| Crystal | Symmetry | Theory | Formation energy [eV atom⁻¹] |
|---|---|---|---|
| C16H12Cl2F2N2 | P2_1/c | r2SCAN+rVV10 | -0.13 |